Calculated properties

At the r2SCAN meta-GGA level, YFeIn₄ in No. 63 shows a states at the Fermi level of 0.49 per eV per atom.

At the r2SCAN meta-GGA level, Ti₂CoGa₃ in No. 194 shows a states at the Fermi level of 0.39 per eV per atom.

According to r2SCAN meta-GGA, NbIn₂ in No. 123 has a states at the Fermi level of 0.33 per eV per atom.

According to r2SCAN meta-GGA, CuZn5Ga in C2/c has a states at the Fermi level of 0.21 per eV per atom.

According to r2SCAN meta-GGA, KSbO3-type Bi₃Ir₃O₁₁ has a states at the Fermi level of 0.20 per eV per atom.

According to r2SCAN meta-GGA, BaMg in No. 74 has a states at the Fermi level of 1.04 per eV per atom.

At the r2SCAN meta-GGA level, LaPd2Al in P63/mmc shows a states at the Fermi level of 0.51 per eV per atom.

According to r²SCAN+U, Ag₆MnF₁₂ in No. 148 has a states at the Fermi level of 0.40 per eV per atom.

At the r2SCAN meta-GGA level, Y₄Ir₂Cu in No. 166 shows a states at the Fermi level of 0.67 per eV per atom.

According to r2SCAN meta-GGA, La₃Pd₈Ga₃ in No. 12 has a states at the Fermi level of 0.40 per eV per atom.

According to r2SCAN meta-GGA, Zr₆NbBi₂ in No. 189 has a states at the Fermi level of 0.77 per eV per atom.

At the r2SCAN meta-GGA level, YNiHf₂N₄ in No. 63 shows a states at the Fermi level of 0.22 per eV per atom.

According to r²SCAN+rVV10, CrTa₄Te₄ in No. 55 has a states at the Fermi level of 0.19 per eV per atom.

At the r2SCAN meta-GGA level, SrCu₆Sb₄ in No. 174 shows a states at the Fermi level of 0.38 per eV per atom.

At the r2SCAN meta-GGA level, Cu₆Au in No. 166 shows a states at the Fermi level of 0.30 per eV per atom.

At the r2SCAN meta-GGA level, ZrPt₆Zn in No. 123 shows a states at the Fermi level of 0.66 per eV per atom.

At the r2SCAN meta-GGA level, ScNi3B2 in Imma shows a states at the Fermi level of 0.55 per eV per atom.

According to r2SCAN meta-GGA, La₄CS₃ in No. 13 has a states at the Fermi level of 0.39 per eV per atom.

According to r2SCAN meta-GGA, ZrCo5Ga7 in Imm2 has a states at the Fermi level of 0.48 per eV per atom.

At the r2SCAN meta-GGA level, La₆IrPt₂N in No. 14 shows a states at the Fermi level of 0.83 per eV per atom.

According to r2SCAN meta-GGA, eta-Ti₄Cu₂O has a states at the Fermi level of 0.57 per eV per atom.

According to r2SCAN meta-GGA, BaMg₄Au₄ in No. 137 has a states at the Fermi level of 0.35 per eV per atom.

According to r2SCAN meta-GGA, Mg₈PtSi₂ in No. 12 has a states at the Fermi level of 0.21 per eV per atom.

At the r2SCAN meta-GGA level, Ba₃Sr₂Au₄ in No. 12 shows a states at the Fermi level of 0.64 per eV per atom.

At the r²SCAN+rVV10 level, HfGeTe in No. 129 shows a states at the Fermi level of 0.19 per eV per atom.

According to r2SCAN meta-GGA, Hf₃ZrSb₂P₂ in No. 156 has a states at the Fermi level of 0.22 per eV per atom.

At the r2SCAN meta-GGA level, La2Rh6SnB in R-3m shows a states at the Fermi level of 0.63 per eV per atom.

At the r2SCAN meta-GGA level, MoPtSi in No. 62 shows a states at the Fermi level of 0.41 per eV per atom.

According to r2SCAN meta-GGA, Pd₂Pt₃ in No. 139 has a states at the Fermi level of 1.55 per eV per atom.

At the r2SCAN meta-GGA level, Zr₃RuRh₂Ga₃ in No. 189 shows a states at the Fermi level of 0.54 per eV per atom.

According to r2SCAN meta-GGA, Y₅NiGa₂ in No. 55 has a states at the Fermi level of 0.78 per eV per atom.

At the r2SCAN meta-GGA level, Nb₂MnSi₃ in No. 194 shows a states at the Fermi level of 0.34 per eV per atom.